Relaxed structures from a DFT study of SiHCl3 adsorbed on Si-terminated Mo3Si(110) precovered with 3.0 CO per nm²

They can include metastable forms and reference structures, such as a clean host or a free molecule. Learned potentials proposed many of the starting structures, and made any amorphous part.

A slab (C4Cl3HMo48O4Si25), relaxed in rev-vdW-DF2 with the first 32 atoms held:
85
Lattice="11.9807 0 0 -3.9936 11.2955 0 0 0 25" pbc="T T F"
Si 5.99 0 6
Si 9.984 1.412 6
Si 1.997 2.824 6
Si 5.99 4.236 6
Si -1.997 5.648 6
Si 1.997 7.06 6
Si 5.99 8.472 6
Si -1.997 9.884 6
Mo 0.499 0.706 6.865
Mo 3.494 0.706 6.865
Mo -0.499 3.53 6.865
Mo 8.486 3.53 6.865
Mo 4.493 6.354 6.865
Mo 7.488 6.354 6.865
Mo 0.499 9.178 6.865
Mo 3.494 9.178 6.865
Mo 7.987 0.706 7.729
Mo 5.99 2.118 7.729
Mo 3.994 3.53 7.729
Mo 1.997 4.942 7.729
Mo 0 6.354 7.729
Mo -1.997 7.766 7.729
Mo 7.987 9.178 7.729
Mo 5.99 10.589 7.729
Mo 1.498 2.118 8.594
Mo 10.483 2.118 8.594
Mo 6.489 4.942 8.594
Mo 9.485 4.942 8.594
Mo 2.496 7.766 8.594
Mo 5.491 7.766 8.594
Mo -1.498 10.589 8.594
Mo 1.498 10.589 8.594
Si 0.001 0.001 9.447
Si 3.992 1.409 9.427
Si 7.989 2.825 9.428
Si -0.005 4.231 9.438
Si 3.998 5.652 9.44
Si 7.98 7.054 9.429
Si 0 8.473 9.429
Si 3.989 9.874 9.439
Mo 9.41 0.634 10.309
Mo 6.514 0.804 10.314
Mo 5.465 3.429 10.312
Mo 2.582 3.59 10.317
Mo 1.41 6.289 10.316
Mo -1.477 6.453 10.312
Mo -2.53 9.087 10.305
Mo 6.576 9.236 10.326
Mo 9.985 3.536 11.147
Mo 7.984 4.936 11.148
Mo 1.993 9.179 11.149
Mo 0.002 10.591 11.147
Mo 1.994 0.7 11.156
Mo 0.003 2.116 11.15
Mo 5.987 6.345 11.157
Mo 3.992 7.761 11.153
Mo 0.446 4.852 12.081
Mo 3.548 5.028 12.081
Mo 4.424 10.489 12.06
Mo 4.393 1.98 12.248
Mo 7.582 2.251 12.25
Mo 8.387 7.625 12.237
Mo -0.399 7.895 12.247
Mo 7.542 10.678 12.161
Si -2.049 9.806 12.647
Si 6.061 0.062 12.675
Si 9.939 1.354 12.651
Si 2.024 2.893 12.687
Si 5.916 4.165 12.675
Si -1.925 5.709 12.67
Si 1.967 6.984 12.684
Si 6.017 8.548 12.692
H 7.673 10.805 14.199
C 4.357 2.034 14.272
C 7.634 2.182 14.275
C 8.367 7.63 14.257
C -0.353 7.829 14.27
O 4.334 2.04 15.428
O 7.675 2.167 15.43
O 8.345 7.623 15.414
O -0.325 7.82 15.427
Si 11.863 0.011 15.611
Cl -0.364 2.033 15.699
Cl -2.22 10.804 16.168
Cl 6.458 10.376 16.735

A slab (C4Cl3HMo48O4Si25), relaxed in rev-vdW-DF2 with the first 32 atoms held:
85
Lattice="11.9807 0 0 -3.9936 11.2955 0 0 0 25" pbc="T T F"
Si 5.99 0 6
Si 9.984 1.412 6
Si 1.997 2.824 6
Si 5.99 4.236 6
Si -1.997 5.648 6
Si 1.997 7.06 6
Si 5.99 8.472 6
Si -1.997 9.884 6
Mo 0.499 0.706 6.865
Mo 3.494 0.706 6.865
Mo -0.499 3.53 6.865
Mo 8.486 3.53 6.865
Mo 4.493 6.354 6.865
Mo 7.488 6.354 6.865
Mo 0.499 9.178 6.865
Mo 3.494 9.178 6.865
Mo 7.987 0.706 7.729
Mo 5.99 2.118 7.729
Mo 3.994 3.53 7.729
Mo 1.997 4.942 7.729
Mo 0 6.354 7.729
Mo -1.997 7.766 7.729
Mo 7.987 9.178 7.729
Mo 5.99 10.589 7.729
Mo 1.498 2.118 8.594
Mo 10.483 2.118 8.594
Mo 6.489 4.942 8.594
Mo 9.485 4.942 8.594
Mo 2.496 7.766 8.594
Mo 5.491 7.766 8.594
Mo -1.498 10.589 8.594
Mo 1.498 10.589 8.594
Si -0.003 0.008 9.438
Si 3.999 1.398 9.427
Si 7.996 2.818 9.437
Si -0.014 4.234 9.424
Si 4.003 5.649 9.425
Si 7.977 7.059 9.437
Si -0.006 8.481 9.437
Si 3.995 9.874 9.437
Mo 9.444 0.628 10.321
Mo 6.585 0.752 10.317
Mo 5.465 3.419 10.317
Mo 2.563 3.622 10.312
Mo 1.422 6.271 10.306
Mo -1.474 6.464 10.323
Mo -2.583 9.126 10.308
Mo 6.532 9.249 10.322
Mo 2.009 0.73 11.145
Mo 0.017 2.144 11.147
Mo 7.986 4.939 11.149
Mo 3.975 7.736 11.149
Mo 1.986 9.157 11.149
Mo 9.992 3.549 11.158
Mo 5.976 6.329 11.156
Mo 0.003 10.589 11.161
Mo 4.433 2.021 12.069
Mo 0.448 4.879 12.097
Mo 3.539 4.983 12.12
Mo -0.438 7.862 12.143
Mo 4.398 10.444 12.243
Mo 7.583 10.741 12.237
Mo 7.587 2.252 12.264
Mo 8.379 7.632 12.254
Si -2.056 9.816 12.643
Si 6.036 0.076 12.671
Si 9.944 1.359 12.66
Si 2.044 2.889 12.688
Si 5.937 4.175 12.686
Si -1.942 5.711 12.687
Si 1.964 6.973 12.666
Si 6.022 8.522 12.659
H -0.357 8.085 14.173
C 7.476 2.275 14.285
C 8.368 7.611 14.272
C 4.44 10.492 14.261
C 7.621 10.76 14.259
O 7.438 2.3 15.441
O 8.343 7.581 15.429
O 4.468 10.516 15.418
O 7.659 10.788 15.414
Si -0.011 8.122 15.642
Cl 1.985 8.442 15.879
Cl -0.549 6.336 16.448
Cl -1.071 9.673 16.419

A slab (C4Cl3HMo48O4Si25), relaxed in rev-vdW-DF2 with the first 32 atoms held:
85
Lattice="11.9807 0 0 -3.9936 11.2955 0 0 0 25" pbc="T T F"
Si 5.99 0 6
Si 9.984 1.412 6
Si 1.997 2.824 6
Si 5.99 4.236 6
Si -1.997 5.648 6
Si 1.997 7.06 6
Si 5.99 8.472 6
Si -1.997 9.884 6
Mo 0.499 0.706 6.865
Mo 3.494 0.706 6.865
Mo -0.499 3.53 6.865
Mo 8.486 3.53 6.865
Mo 4.493 6.354 6.865
Mo 7.488 6.354 6.865
Mo 0.499 9.178 6.865
Mo 3.494 9.178 6.865
Mo 7.987 0.706 7.729
Mo 5.99 2.118 7.729
Mo 3.994 3.53 7.729
Mo 1.997 4.942 7.729
Mo 0 6.354 7.729
Mo -1.997 7.766 7.729
Mo 7.987 9.178 7.729
Mo 5.99 10.589 7.729
Mo 1.498 2.118 8.594
Mo 10.483 2.118 8.594
Mo 6.489 4.942 8.594
Mo 9.485 4.942 8.594
Mo 2.496 7.766 8.594
Mo 5.491 7.766 8.594
Mo -1.498 10.589 8.594
Mo 1.498 10.589 8.594
Si 0 0.012 9.432
Si 3.996 1.404 9.437
Si 7.985 2.834 9.435
Si 0.005 4.224 9.429
Si 4.004 5.642 9.435
Si 7.979 7.065 9.434
Si 0.009 8.476 9.423
Si 3.986 9.887 9.436
Mo 9.39 0.66 10.311
Mo 6.531 0.784 10.319
Mo 5.452 3.457 10.323
Mo 2.595 3.579 10.313
Mo 1.474 6.242 10.315
Mo -1.441 6.452 10.306
Mo -2.567 9.083 10.325
Mo 6.525 9.282 10.318
Mo 1.988 0.687 11.148
Mo 9.994 3.549 11.142
Mo 8.006 4.976 11.149
Mo 3.991 7.764 11.143
Mo -0.016 10.563 11.146
Mo 0.002 2.12 11.157
Mo 6.005 6.376 11.16
Mo 1.989 9.159 11.153
Mo 0.449 4.848 12.069
Mo -0.442 7.827 12.092
Mo 7.55 10.689 12.074
Mo 4.394 1.969 12.238
Mo 7.585 2.277 12.234
Mo 8.428 7.701 12.2
Mo 3.598 5.075 12.266
Mo 4.385 10.474 12.262
Si 6.023 0.056 12.655
Si 9.938 1.336 12.659
Si 2.044 2.906 12.664
Si 5.954 4.189 12.663
Si -1.921 5.704 12.66
Si 1.947 7.002 12.683
Si 6.016 8.545 12.664
Si -2.039 9.811 12.685
C 4.375 1.973 14.26
C 7.602 2.333 14.255
C 3.503 5.106 14.285
C 4.371 10.534 14.276
Cl 8.444 7.264 15.061
O 4.354 1.959 15.416
O 7.629 2.381 15.41
O 3.48 5.142 15.442
O 4.339 10.55 15.435
H 5.797 8.319 15.577
Cl 7.773 10.472 15.794
Si 7.16 8.544 16.091
Cl 7.288 8.072 18.064

A slab (C4Cl3HMo48O4Si25), relaxed in rev-vdW-DF2 with the first 32 atoms held:
85
Lattice="11.9807 0 0 -3.9936 11.2955 0 0 0 25" pbc="T T F"
Si 5.99 0 6
Si 9.984 1.412 6
Si 1.997 2.824 6
Si 5.99 4.236 6
Si -1.997 5.648 6
Si 1.997 7.06 6
Si 5.99 8.472 6
Si -1.997 9.884 6
Mo 0.499 0.706 6.865
Mo 3.494 0.706 6.865
Mo -0.499 3.53 6.865
Mo 8.486 3.53 6.865
Mo 4.493 6.354 6.865
Mo 7.488 6.354 6.865
Mo 0.499 9.178 6.865
Mo 3.494 9.178 6.865
Mo 7.987 0.706 7.729
Mo 5.99 2.118 7.729
Mo 3.994 3.53 7.729
Mo 1.997 4.942 7.729
Mo 0 6.354 7.729
Mo -1.997 7.766 7.729
Mo 7.987 9.178 7.729
Mo 5.99 10.589 7.729
Mo 1.498 2.118 8.594
Mo 10.483 2.118 8.594
Mo 6.489 4.942 8.594
Mo 9.485 4.942 8.594
Mo 2.496 7.766 8.594
Mo 5.491 7.766 8.594
Mo -1.498 10.589 8.594
Mo 1.498 10.589 8.594
Si 3.984 1.418 9.434
Si 7.983 2.836 9.429
Si 0.002 4.226 9.437
Si 3.99 5.656 9.438
Si 7.988 7.045 9.427
Si 0.009 8.466 9.437
Si 3.982 9.879 9.425
Si -3.985 11.294 9.431
Mo 9.427 0.61 10.307
Mo 6.515 0.816 10.316
Mo 5.392 3.479 10.313
Mo 2.535 3.604 10.325
Mo 1.456 6.277 10.322
Mo -1.401 6.401 10.314
Mo -2.529 9.074 10.312
Mo 6.555 9.268 10.317
Mo 9.975 3.509 11.146
Mo 5.998 6.374 11.148
Mo 0.002 10.592 11.144
Mo 1.988 0.688 11.158
Mo -0.016 2.087 11.153
Mo 7.986 4.939 11.154
Mo 4.009 7.793 11.151
Mo 2.003 9.195 11.159
Mo 7.542 2.212 12.069
Mo 8.421 7.661 12.054
Mo 4.44 10.532 12.099
Mo 0.402 4.789 12.24
Mo 3.593 5.094 12.237
Mo 7.545 10.651 12.168
Mo 4.396 1.99 12.27
Mo -0.404 7.89 12.271
Si 6.04 0.058 12.685
Si 9.917 1.35 12.669
Si 2.037 2.874 12.67
Si 5.946 4.157 12.661
Si -1.955 5.725 12.663
Si 1.953 7.004 12.664
Si 6.042 8.546 12.69
Si -2.03 9.817 12.662
H 7.641 10.888 14.193
C 4.55 1.998 14.286
C 0.384 4.779 14.262
C 3.609 5.102 14.261
C -0.53 7.897 14.291
O 4.62 1.994 15.441
O 0.361 4.762 15.419
O 3.63 5.122 15.416
O -0.58 7.915 15.446
Si 7.915 11.093 15.658
Cl -2.059 11.262 15.948
Cl 10.963 1.512 16.214
Cl 7.164 9.474 16.631

A slab (C4Cl3HMo48O4Si25), relaxed in rev-vdW-DF2 with the first 32 atoms held:
85
Lattice="11.9807 0 0 -3.9936 11.2955 0 0 0 25" pbc="T T F"
Si 5.99 0 6
Si 9.984 1.412 6
Si 1.997 2.824 6
Si 5.99 4.236 6
Si -1.997 5.648 6
Si 1.997 7.06 6
Si 5.99 8.472 6
Si -1.997 9.884 6
Mo 0.499 0.706 6.865
Mo 3.494 0.706 6.865
Mo -0.499 3.53 6.865
Mo 8.486 3.53 6.865
Mo 4.493 6.354 6.865
Mo 7.488 6.354 6.865
Mo 0.499 9.178 6.865
Mo 3.494 9.178 6.865
Mo 7.987 0.706 7.729
Mo 5.99 2.118 7.729
Mo 3.994 3.53 7.729
Mo 1.997 4.942 7.729
Mo 0 6.354 7.729
Mo -1.997 7.766 7.729
Mo 7.987 9.178 7.729
Mo 5.99 10.589 7.729
Mo 1.498 2.118 8.594
Mo 10.483 2.118 8.594
Mo 6.489 4.942 8.594
Mo 9.485 4.942 8.594
Mo 2.496 7.766 8.594
Mo 5.491 7.766 8.594
Mo -1.498 10.589 8.594
Mo 1.498 10.589 8.594
Si -0.004 0.01 9.429
Si 3.99 1.407 9.437
Si 7.981 2.83 9.437
Si -0.005 4.23 9.429
Si 4.002 5.644 9.437
Si 7.983 7.05 9.436
Si 0.009 8.469 9.439
Si 3.99 9.882 9.427
Mo 9.392 0.651 10.311
Mo 6.567 0.76 10.317
Mo 5.437 3.453 10.325
Mo 2.519 3.624 10.315
Mo 1.471 6.255 10.307
Mo -1.406 6.421 10.326
Mo -2.554 9.079 10.302
Mo 6.52 9.282 10.316
Mo 1.986 0.697 11.14
Mo 4 7.765 11.146
Mo -0.005 10.573 11.146
Mo -0.015 2.11 11.153
Mo 9.979 3.531 11.151
Mo 7.999 4.956 11.156
Mo 6 6.37 11.156
Mo 1.996 9.164 11.157
Mo 4.406 1.994 12.036
Mo 8.452 7.719 12.127
Mo -0.432 7.855 12.132
Mo 7.542 10.683 12.065
Mo 0.4 4.799 12.242
Mo 4.391 10.45 12.246
Mo 7.562 2.252 12.266
Mo 3.597 5.047 12.268
Si 1.956 6.968 12.649
Si 6.018 0.079 12.676
Si 9.927 1.326 12.673
Si 2.062 2.876 12.67
Si 5.965 4.197 12.675
Si -1.964 5.723 12.683
Si 6.051 8.528 12.685
Si -2.062 9.831 12.651
C 7.481 2.233 14.288
C 0.343 4.814 14.263
C 3.603 4.956 14.29
C 4.451 10.412 14.269
Cl -0.013 8.272 15.145
O 7.46 2.236 15.445
O 0.301 4.803 15.42
O 3.607 4.934 15.446
O 4.462 10.375 15.426
Cl 8.769 7.503 15.873
Cl -2.146 10.674 16.085
Si -1.639 8.715 16.355
H -1.233 8.48 17.752

A slab (C4Cl3HMo48O4Si25), relaxed in rev-vdW-DF2 with the first 32 atoms held:
85
Lattice="11.9807 0 0 -3.9936 11.2955 0 0 0 25" pbc="T T F"
Si 5.99 0 6
Si 9.984 1.412 6
Si 1.997 2.824 6
Si 5.99 4.236 6
Si -1.997 5.648 6
Si 1.997 7.06 6
Si 5.99 8.472 6
Si -1.997 9.884 6
Mo 0.499 0.706 6.865
Mo 3.494 0.706 6.865
Mo -0.499 3.53 6.865
Mo 8.486 3.53 6.865
Mo 4.493 6.354 6.865
Mo 7.488 6.354 6.865
Mo 0.499 9.178 6.865
Mo 3.494 9.178 6.865
Mo 7.987 0.706 7.729
Mo 5.99 2.118 7.729
Mo 3.994 3.53 7.729
Mo 1.997 4.942 7.729
Mo 0 6.354 7.729
Mo -1.997 7.766 7.729
Mo 7.987 9.178 7.729
Mo 5.99 10.589 7.729
Mo 1.498 2.118 8.594
Mo 10.483 2.118 8.594
Mo 6.489 4.942 8.594
Mo 9.485 4.942 8.594
Mo 2.496 7.766 8.594
Mo 5.491 7.766 8.594
Mo -1.498 10.589 8.594
Mo 1.498 10.589 8.594
Si -0.004 0.012 9.427
Si 3.997 1.404 9.437
Si 7.984 2.833 9.438
Si 0.002 4.223 9.427
Si 4.003 5.643 9.437
Si 7.976 7.055 9.428
Si 0.009 8.47 9.432
Si 3.983 9.888 9.436
Mo 9.384 0.657 10.313
Mo 6.529 0.78 10.324
Mo 5.451 3.454 10.323
Mo 2.594 3.578 10.314
Mo 1.467 6.248 10.315
Mo -1.43 6.449 10.32
Mo -2.559 9.08 10.305
Mo 6.515 9.286 10.315
Mo 1.987 0.686 11.141
Mo 9.992 3.549 11.145
Mo 3.995 7.766 11.145
Mo -0.002 2.116 11.154
Mo 8.003 4.972 11.152
Mo 5.999 6.373 11.161
Mo 1.987 9.157 11.161
Mo -0.017 10.557 11.15
Mo 0.435 4.838 12.057
Mo 8.443 7.719 12.121
Mo 7.544 10.686 12.062
Mo 4.394 1.963 12.239
Mo 7.585 2.269 12.238
Mo -0.455 7.818 12.165
Mo 3.592 5.066 12.269
Mo 4.393 10.46 12.268
Si 6.028 0.051 12.667
Si 9.938 1.331 12.661
Si 2.039 2.901 12.663
Si 5.949 4.18 12.665
Si -1.944 5.711 12.685
Si 1.957 6.991 12.669
Si 6.04 8.534 12.681
Si -2.057 9.826 12.658
C 4.37 1.944 14.26
C 7.603 2.279 14.259
C 3.472 5.072 14.288
C 4.514 10.447 14.288
Cl -0.159 8.115 15.287
O 4.343 1.919 15.416
O 7.625 2.3 15.416
O 3.426 5.088 15.444
O 4.559 10.427 15.444
Cl 8.537 7.509 15.714
Cl -2.238 10.623 16.066
Si -1.856 8.637 16.348
H -1.601 8.367 17.774
